Task: estimate the r2SCAN-D4/SMD//B3LYP-D4 result for Si–Si bond oxidation in SiH(SiH3)2-SiH3 (Si cluster model) by aqueous HO2⁻ (1 mol L⁻¹ etchant, stepwise oxidation mechanism, no extra explicit waters) (remark: this method missed its lab check; no saddle was found, so a constrained structure stands in for it; in ωB97M-V/SMD it lies below a neighboring minimum, so is no barrier from that side; with so few waters the separated reactants lie too high, so the etchant seems too reactive).
Answer: ΔG_TS1 relative to the sum of the isolated reactants (Si–O bond making, T = 25 °C) 15.5 kJ mol⁻¹

Task: estimate the ωB97M-V//r2SCAN+rVV10 result for O3/zb-ZnS(110) (clean) (molecular adsorbate, areal density 0.82 nm⁻²) (remark: the same calculation in r2SCAN+rVV10 missed its lab check; at best metastable, as a reacted form is lower in r2SCAN+rVV10).
Answer: electronic adsorption energy ΔE_ads, exothermic negative -0.30 eV

Q: What does r²SCAN give for one N atom captured by the Ti monovacancy in TiC (space group #225) (N with 5 NN Ti, host C off-site, incl. E_f(V_Ti) relative to pure Ti, N uptake from NH3 giving off H2) (remark: not checked against measurements)?
A: The solution energy without ZPE correction is 5.20 eV and the ZPE-corrected solution energy is 4.78 eV.

Q: What does RPBE on r2SCAN geometries give for an interstitial Be atom in HfN (space group #225) (remark: not checked against measurements; it pushes an atom of N off its site)?
A: The solution energy of Be relative to bulk Be is 4.61 eV.

Q: What does HSE give for the Li-Sn pair (Li(Ga)–Sn(Ga)) in GaN (charge 0, spin 1/2, about C1 symmetry, nucleus: N with 3 Ga at 1.94 to 1.95 Å and 1 Li at 2.34 Å, with the most spin)?
A: The integrated p spin density inside the atomic PAW sphere is 0.520 electrons.

Q: What does TASK on r2SCAN geometries give for In2O3:Te (Ia-3, [Te] = 9.5×10²⁰ cm⁻³, 3.12% of In sites) (periodically repeated neutral dopants, site with 6 O neighbors and point symmetry 3, r2SCAN lattice constants of the pristine host, no SOC) (remark: not checked against measurements; another form is close in energy, and other methods may prefer it)?
A: The relative band velocity at E_F (doped/undoped, with the dopant-array band-folding correction) is 0.92, the band-unfolding weight on the Fermi surface is 87 %, the fraction of the band's weight on tellurium at the Fermi surface is 2.7 % and the fraction of the band on the replaced host atom prior to doping, at the Fermi surface is 1.7 %.

Q: What does DD-RSH-CAM give for interstitial Pt in tetragonal BaTiO3 (space group P4mm) (remark: the perfect host is probably unstable at 0 K; a lower state may be missing; a further charge may be stable; this method missed its lab check)?
A: The highest stable charge state is 4 e and the lowest thermodynamically stable charge state is 0.00 e.

Q: What does r²SCAN give for a Mo dopant on a Ga site in GaAs (lowest-energy structure taken separately for each charge)?
A: The principal value of the isotropic elastic dipole tensor, P, for q = +1 and E_F = E_VBM (positive = expansive) is 2.4 eV.

Task: estimate the r2SCAN-D4//ωB97X-D3(BJ) result for the product complex of the gas-phase ligand exchange Al(C2H5)F2 + Zn(C2H5)2 → Al(C2H5)2F + Zn(C2H5)F (singlet) (remark: not checked against measurements).
Answer: H(298 K) − ΣH(free reactants, 298 K) -100.4 kJ mol⁻¹

Q: What does GGA-PBEsol give for a single Co adatom on one pseudomorphic layer of Cu grown on Rh(111) (remark: the added element's arrangement is assumed)?
A: The shortest interatomic distance to Cu at the top of the lowest hopping barrier is 2.25 Å, the Δz from the clean surface's topmost atom, at the saddle point of the hop with the lowest activation energy is 1.58 Å, the q_Bader at the saddle point of the easiest hop is 0.14 e and the abs(m_s) of the adatom from Hirshfeld partitioning, saddle point of the lowest-barrier hop is 2.12 μ_B.

Q: What does rev-vdW-DF2 with HSE06 band edges give for a vanadium dopant on a Ge site in ordered GeSe0.75S0.25 (space group #2) (ordered alloy, 2i site coordinated by 1 S and 2 Se, average bond length 2.53 Å, elemental reservoirs) (remark: not checked against measurements)?
A: The ΔH_f (E_F = E_VBM + E_g/2) is 0.26 eV and the most stable charge state with the Fermi level at midgap is 0.00 e.

Q: What does r2SCAN+rVV10 give for a 6-atom Au cluster on Si(111), with one CH3 on each top Si atom (remark: this method missed its lab check; reactions weren't searched for, so a lower one may exist)?
A: The energy of the surface-bond-breaking configuration relative to the lowest-energy intact configuration is -2.03 eV.

Q: What does r²SCAN give for SiGe (F-43m) with Pb replacing 1.56% of the Si atoms (3.7×10²⁰ cm⁻³) (ordered alloy phase, periodic dopants in the neutral charge state, undoped r2SCAN lattice vectors, spin-orbit effects omitted) (remark: not checked against measurements)?
A: The cell volume times rms matrix element of the dopant potential between conduction states separated by 0.57 Å⁻¹ and lying 0.04 eV from the band edge is 42 eV Å³.

Task: estimate the ωB97X-D3(BJ) result for SnCl2 + SiF2 → Sn(SiClF2)Cl (insertion, gas phase).
Answer: Sn···Cl distance for the cleaved bond in the product 3.71 Å, Mayer bond order of the broken Sn-Cl bond in the product 0.06, new Sn–Si bond length in the product 2.62 Å, Mayer bond order between the newly bonded Sn and Si atoms in the product 0.93, new Si–Cl bond length in the product 2.05 Å and Mayer bond order between the newly bonded Si and Cl atoms in the product 1.16

Task: estimate the r2SCAN on HSE06 geometries result for the S-Si pair (S(N)–Si(Al)) in AlN (charge +1, spin 1/2, about Cs symmetry, nucleus: Al with 4 N at 1.87 to 1.90 Å, 4.94 Å from the atom with the most spin, mean of 2 alike) (remark: the isotropic part lacks core polarization).
Answer: isotropic component of the aluminum-27 hyperfine interaction 24.1 MHz and axial part b of the aluminum-27 hyperfine interaction (A∥ = A_iso + 2b) 1.21 MHz

Q: What does r2SCAN molecular dynamics give for the recoil ejection of NH3 from the surface of clean TiN(100) surface after addition of 11.2 H/nm² (1.129 eV of recoil energy imparted along the outward normal to the entire NH3 moiety, attached via 1 N–Ti bond with its N lying 0.49 Å beneath the topmost atom, 0.71 nm² simulation cell, 0 K, single run) (remark: may be off, as the trajectory didn't conserve energy well)?
A: The maximum retarding force on the recoiling NH3 fragment is 0.89 eV/Å, the Δz(NH3) at peak force is 0.45 Å, the θ of ejected NH3 (from the normal, on clearing the surface) is 14 degrees, the in-plane centre-of-mass kinetic energy of the NH3 group as it comes free is 0.01 eV, the rotation-vibration kinetic energy of the NH3 fragment as it breaks free of the surface is 0.00 eV and the substrate kinetic energy as NH3 escapes from the surface is 0.03 eV.

Q: What does r²SCAN give for a Be dopant on a W site in WO3 (space group #14) (remark: this charge state isn't settled)?
A: The Be–O nearest-neighbour bond length for charge +2 is 1.55 Å, the Be dopant offset from the lattice site at q = +2 is 1.05 Å, the Be–O nearest-neighbour bond length for charge +1 is 1.57 Å, the Be dopant offset from the lattice site at q = +1 is 0.95 Å, the Be–O nearest-neighbour bond length for charge -4 is 1.62 Å and the Be dopant offset from the lattice site at q = -4 is 0.26 Å.

Q: What does DD-r2SCAN give for the C-La pair (C(Al)–La(Al)) in sapphire (Al2O3) (lowest-energy structure taken separately for each charge) (remark: the supercell may bias an open shell's anisotropy; not checked against measurements)?
A: The slope of the defect formation energy versus biaxial strain in the (001) plane (tensile positive) for charge state 0 is -740 meV/%, the strain derivative of the defect formation energy for uniaxial stress along [100] (tensile strain positive), charge state 0, minimum over defect orientations is -368 meV/% and the strain sensitivity of the defect formation energy under [100] uniaxial tensile stress, signed maximum over orientations (q = 0) is -190 meV/%.

Task: estimate the HSE result for the Ca-F pair (Ca(Zr)–F(O)) in monoclinic ZrO2 (space group #14) (charge 0, spin 1/2, on the O site with 3 Zr at a mean 2.09 Å, about C1 symmetry, nucleus: O with 1 O at 2.13 Å and 4 Zr at 2.22 to 2.35 Å, 2.13 Å from the atom with the most spin) (remark: this charge is never the stable one).
Answer: integrated p spin density inside the atomic PAW sphere 0.307 electrons

Task: estimate the r2SCAN on r2SCAN+rVV10 geometries result for the reaction B-O + CH3OH → B-OCH3 + H-O of one molecule with one B-O bond in borophosphosilicate glass with three B and two P to 14 Si (modelled as Si28B6P4O75) (at one 1.38 Å bond picked for a low transition state, with the attacked B bonded to 3 O, and the leaving O to 1 B and 1 Si at an angle of 127° to the bond) (remark: not checked against measurements; the glass is a bond-switching model).
Answer: insertion energy of the intact molecule from the gas phase to a site beside the bond in the empty glass -0.32 eV

Task: estimate the HSE result for W on Ga's site near the interface of amorphous HfO2 on amorphous InGa3Zn2O8 (0.9 Å into the amorphous InGa3Zn2O8 from interface 2, at a site bonded to 4 O) (remark: one site in one model).
Answer: net spin magnetic moment in charge state 0 1 μ_B, shortest interatomic distance from the W atom to a bonded neighbour, O, charge state 0 1.799 Å, IAO partial charge on W (charge state 0) 1.48 e and peak single-atom spin from Hirshfeld population analysis, on W, in the 0 charge state 0.78 μ_B

Task: estimate the G0W0@ωB97X-D3(BJ)//ωB97X-D3(BJ) result for gaseous InBr3(C2H4) (name: tribromo(ethylene)indium) (remark: not checked against measurements).
Answer: E_B of occupied level 2 (numbered from the HOMO, degenerate levels grouped) 10.7 eV, E_B of occupied level 3 (numbered from the HOMO, degenerate levels grouped) 11.9 eV, E_B of occupied level 4 (numbered from the HOMO, degenerate levels grouped) 12.3 eV, E_B of occupied level 5 (numbered from the HOMO, degenerate levels grouped) 14.5 eV, E_B of occupied level 6 (numbered from the HOMO, degenerate levels grouped) 14.7 eV and E_B of occupied level 7 (numbered from the HOMO, degenerate levels grouped) 16.3 eV

Task: estimate the B3LYP-D4/C-PCM result for Si-Si oxidation in SiH(OH)2-SiH3 (Si cluster model) by aqueous H2O2 + NH3 (3 additional explicit water molecules, 1 M preassociated etchant, stepwise oxidation) (remark: this method missed its lab check).
Answer: free energy difference at 25 °C between the two points that fix the ωB97M-V barrier (upper minus lower) 41.1 kJ mol⁻¹

Q: What does PBEsol on HSE06 geometries give for an Os dopant on a Si site in 4H-SiC (4H polytype, charge +1, spin 1/2, on the quasi-cubic site of Si, about Cs symmetry, nucleus: Si with 4 C at 1.87 to 1.91 Å, 3.11 Å from the atom with the most spin, mean of 4 alike) (remark: the isotropic part lacks core polarization)?
A: The ²⁹Si a_iso is -28.9 MHz and the anisotropic ²⁹Si hyperfine constant b (A∥ = a + 2b) is -4.00 MHz.